G0W0@r²SCAN + r²SCAN relaxation energies predicts that the Sn_Y defect in beta-yttrium trifluoride (remark: the carriers may be the host's own; a charge may not be stable; the host's gap may be too narrow; not converged with the cell's size; not checked against measurements) has a transition level above valence band (-1/-2) of 10.81 eV and a transition level above valence band (-2/-3) of 10.67 eV. r²SCAN+rVV10 gives the reaction Si-O + H2O → Si-OH + H-O of one molecule with one Si-O bond in 7 at.% F-doped silica glass (SiOF) modeled as Si36F8O68 (attack on Si bonded to 4 O, cleaving one typical 1.62 Å bond to O that bridges 2 Si at 135°) (remark: this method missed its lab check on reaction energies; the glass is a bond-switching model) a free energy of reaction (each gas at 1 bar, 25 °C) of 0.86 eV, a free energy of reaction (each gas at 1 bar, 400 °C) of 1.46 eV and a free energy of reaction (each gas at 1 bar, 900 °C) of 2.20 eV. HISS + transition-state theory with r²SCAN prefactors predicts that two H trapped at one O vacancy in amorphous In–Zn–O with an In:Zn cation ratio of 1:5 (mean of the values at the individual sites) (remark: a learned potential made the glass; not checked against measurements; a larger cell would probably lower r2SCAN's barrier at most sites) has a log10 of the lowest-barrier hop's rate per second (charge 0, from two H on metals to one H on metal and a hydroxyl, at 100 °C) of -4.6, a log10 of the lowest-barrier hop's rate per second (charge 0, from two H on metals to one H on metal and a hydroxyl, at 250 °C) of 0.5 and a log10 of the lowest-barrier hop's rate per second (charge 0, from two H on metals to one H on metal and a hydroxyl, at 400 °C) of 3.4. r2SCAN gives an excess Mg atom in non-crystalline MgSiO3 (charge q = +2, average of all cells) (remark: a learned potential made the glass) a Bader charge of Mg (at the transition state of migration) of 1.77 e, a net spin moment (at the transition state of migration) of 0 μB, a distance from Mg to its nearest atom (at the transition state of migration) of 1.93 Å and a strain energy of the glass (at the transition state of migration) of 3.65 eV. rev-vdW-DF2 predicts that HfCpN adsorbed on Hf/N-terminated HfN(100) (remark: the program warned about an electronic state) has a net Bader charge on the adsorbate of -0.67 e, a work function change on adsorption (one adsorbate per 1.03 nm²) of 0.70 eV and a highest harmonic wavenumber of the adsorbate of 3148 cm-1. B2GP-PLYP-D3(BJ)//ωB97X-D3(BJ) gives gaseous V(SH) (name: (sulfanyl)vanadium) (remark: not checked against measurements) a vertical ionization energy of 6.92 eV, an adiabatic ionization energy of 6.90 eV and an adiabatic electron affinity of 1.05 eV. ωB97M-V/SMD//B3LYP-D4 with 12 explicit outer waters predicts that the aqueous-phase reaction [Sn(H2O)5]²⁺ + C3H4N2 → [Sn(C3H4N2)(H2O)3]²⁺ + 2 H2O (ligand, in any protonation state: pyrazole) (remark: this method missed its lab check; the method's mean absolute error on like measurements is 1.8 log units) has a log10 of the binding constant at 25 °C of 0.2 and a standard Gibbs energy of reaction at 25 °C of -1.3 kJ/mol. r²SCAN ΔSCF on r²SCAN+rVV10 geometries gives a surface Ru atom (bonded to 9 Ru, and to Cl of the adsorbate; 1.2 Å below the adsorbate-free surface's top heavy atom; one of 2 alike) beside intact adsorbed MoCl5 on Ru(0001)-(2×2) with 0.25 ML of O in hcp sites (coverage 0.99 × 10¹⁴ cm⁻²) (remark: its lab check passed, but had no case like this; at best metastable, as a reacted form is lower) a core-level Ru 3d5/2 binding energy (from the Fermi level, calibrated to one measured line) of 279.67 eV, a core-level Ru 3d5/2 binding-energy shift (relative to the substrate's own line) of -0.32 eV, an initial-state part of the Ru 3d5/2 shift (relative to the substrate's own line) of -0.28 eV and a final-state (screening) part of the Ru 3d5/2 shift (relative to the substrate's own line) of -0.04 eV. r²SCAN+rVV10 predicts that a single Ta atom adsorbed on the pristine β-Mo2N(001) surface (unreacted on the surface) (remark: this method missed its lab check; the slab's magnetism may be an artefact) has a binding energy against the free atom (positive if bound) of 6.28 eV. CCSD(T)//ωB97X-D3(BJ) predicts that the gas-phase dissociative ionization e⁻ + CH2F → CHF + H⁺ + 2 e⁻ (remark: not checked against measurements) has a thermochemical threshold energy at 0 K of 17.59 eV. r²SCAN ΔSCF on r²SCAN+rVV10 geometries gives a surface Ni atom (bonded to 4 Si, and to Cl and Ta of the adsorbate; 0.4 Å above the adsorbate-free surface's top heavy atom) beside reacted TaCl5 (split into Cl3Ta (on Ni and Si) and 2 × Cl (on Si)) on clean NiSi(010) (Pnma setting, b the shortest axis) (coverage 0.89 × 10¹⁴ cm⁻²) (remark: its lab check passed, but had no case like this; the thin slab distorts; the surface is metastable, as it has a lower form; other products may be lower) a core-level Ni 2p3/2 binding-energy shift (relative to the substrate's own line) of -0.78 eV, an initial-state part of the Ni 2p3/2 shift (relative to the substrate's own line) of -0.76 eV and a final-state (screening) part of the Ni 2p3/2 shift (relative to the substrate's own line) of -0.02 eV. LAK on r²SCAN geometries gives a Zn atom (bonded to 4 O; 3.91 Å from the defect) at an O vacancy (charge 0; the missing O was bonded to 1 In and 3 Zn; nearest metals Zn at 1.5 Å, Zn at 1.7 Å, Zn at 1.8 Å, In at 2.3 Å and Zn at 3.3 Å) in amorphous In-Ga-Zn-O (In:Ga:Zn = 1:1:4) (remark: such values missed their lab check; a learned potential made the glass) a quadrupole coupling C_Q of ⁶⁷Zn of 13.1 MHz.